First-principles data

Formula & System & Functional & Remark & Log10 of the equilibrium constant at 25 °C \\
\hline
ligand exchange [TaO(OH)$_{3}$(H$_{2}$O)$_{2}$] + C$_{3}$H$_{7}$NO$_{3}$ → [Ta(C$_{3}$H$_{6}$NO$_{3}$)(OH)$_{4}$] + 2 H$_{2}$O in water & ligand, in any protonation state: L-serinate & r2SCAN-D4/SMD//B3LYP-D4 with 12 explicit outer waters & not checked against measurements, and ωB97M-V/SMD's mean absolute error on binding constants is 1.8 log units & 1.4 \\